Computed values

Q: What does r2SCAN give for PdHg in P2_13?
A: The Pd 4d orbital occupancy per atom is 9.6, the mean energy of the filled palladium 4d states measured from the Fermi level is -2.34 eV, the Hg 5d orbital occupancy per atom is 9.9 and the mean energy of the filled mercury 5d states measured from the Fermi level is -7.49 eV.

Task: estimate the r2SCAN+rVV10 result for Rb2YScSe4 in P2/m.
Answer: energy separation between the two highest valence bands 0.00 eV

Task: estimate the r2SCAN+rVV10 result for PbEuTe2 in P4/mmm.
Answer: average electron effective mass 0.27 m_0

Q: What does r2SCAN give for TiTa6Ru2 in C2/m?
A: The Ti 3d orbital occupancy per atom is 2.8, the mean energy of the filled titanium 3d states measured from the Fermi level is -1.91 eV, the Ta 5d orbital occupancy per atom is 4.0, the mean energy of the filled tantalum 5d states measured from the Fermi level is -2.23 eV, the Ru 4d orbital occupancy per atom is 7.3 and the mean energy of the filled ruthenium 4d states measured from the Fermi level is -2.99 eV.

Task: estimate the r2SCAN+rVV10 result for In2GeSe in I-42d.
Answer: conduction-band density-of-states effective mass 0.022 m_0, effective conduction band density of states (300 K) 8.2e+16 cm⁻³, energy difference between the first and second conduction bands 1.52 eV, mh* 0.61 m_0, hole density-of-states effective mass 3.3 m_0 and effective density of states for holes at T = 300 K 1.5e+20 cm⁻³

Q: What does r2SCAN give for Ag4SbS5 in I4/m?
A: The ρλ figure of merit along the worst transport axis is 34.7 ×10⁻¹⁶ Ω m².

Q: What does r2SCAN give for NbCo2Zn in Fm-3m?
A: The plasma energy ħω_p is 3.69 eV, the RMS Fermi velocity is 4.80 ×10⁵ m/s and the ρ0λ product is 17.9 ×10⁻¹⁶ Ω m².

Task: estimate the HSE06 result for Mg2Sn2Bi in P2_1/m.
Answer: computed band gap 0.00 eV

Task: estimate the r2SCAN + SOC result for FeVSe4 in Cm.
Answer: magneto-crystalline anisotropy energy density K_MCA 0.30 MJ/m³, magnetic anisotropy energy (MAE) 0.11 meV per magnetic atom and μ₀M_spin 0.09 T

Task: estimate the r2SCAN result for CrMnFe6 in R-3m.
Answer: saturation magnetisation μ_0M_s 1.95 T and spin polarization P at the Fermi energy -33 %

Q: What does r2SCAN+rVV10 give for La3GaBr3 in Pm-3m?
A: The EFG asymmetry parameter η at the Br site is 0.00, the magnitude of the Br quadrupole coupling constant is 43.6 MHz and the max. NQR freq. (Br) is 21.8 MHz.

Q: What does r2SCAN + SOC give for TiMn2Fe in F-43m?
A: The orbital moment μL of Fe for spins parallel to the a axis is 0.017 Bohr magnetons.

Task: estimate the r2SCAN result for Ta2FeB2 in P4/mbm.
Answer: computed band gap 0.00 eV

Task: estimate the r2SCAN result for Sc2MgS in R-3m.
Answer: average QTAIM charge of Sc 1.26 e, average QTAIM charge of Mg -0.79 e and average QTAIM charge of S -1.73 e

Task: estimate the r2SCAN+U result for K2Cu2NiF6 in C2/m.
Answer: total magnetic moment per atom 0.00 Bohr magnetons per atom

Q: What does r2SCAN+rVV10 give for MgGa2Se4 in I-42m?
A: The average electron effective mass is 0.18 m_0.

Task: estimate the r2SCAN result for PuPtIn in P-62m.
Answer: In 5s orbital occupancy per atom 1.0, mean energy of the filled indium 5s states measured from the Fermi level -5.90 eV, In 5p orbital occupancy per atom 1.9 and mean energy of the filled indium 5p states measured from the Fermi level -2.85 eV

Q: What does r2SCAN+rVV10 give for Fr6IBr5 in C2/m?
A: The Bader volume averaged over Fr sites is 46.6 Å³, the Bader volume averaged over I sites is 61.4 Å³ and the Bader volume averaged over Br sites is 49.0 Å³.

Q: What does r2SCAN give for La2NiPd3As4 in P-4m2?
A: The mean atomic volume is 19.2 A^3/atom.

Q: What does r2SCAN+U+rVV10 give for K2TlCrI6 in R-3?
A: The first-neighbor distance r(Cr–I) is 2.76 angstrom, the first-neighbor distance r(Tl–I) is 3.35 angstrom and the first-neighbor distance r(K–I) is 3.51 angstrom.

Task: estimate the r2SCAN+U result for quadruple perovskite NaCu3Ru4O12.
Answer: total magnetic moment per atom 0.30 Bohr magnetons per atom

Q: What does r2SCAN give for Sc2Ti2Ge2C in I4/mmm?
A: The plasma energy ħω_p is 2.34 eV, the RMS Fermi velocity is 2.60 ×10⁵ m/s, the ρ0λ product is 26.1 ×10⁻¹⁶ Ω m², the minimum plasma frequency is 2.28 eV, the Drude plasma energy (maximum over directions) is 2.37 eV and the ρ × λ (best axis) is 23.9 ×10⁻¹⁶ Ω m².

Task: estimate the r2SCAN+rVV10 shifted to the HSE06 gap result for BaLaGaSe4 in P2_1/m.
Answer: refractive index n (λ → ∞) 2.51, ε_inf 6.28, n(589 nm) 2.69, zero-frequency electronic birefringence Δn(0) 0.050, 589 nm birefringence 0.063 and direct absorption onset at α = 1 μm⁻¹ 2.92 eV

Task: estimate the HSE06 result for Ag2HgSiTeSe3 in Cm.
Answer: computed band gap 0.80 eV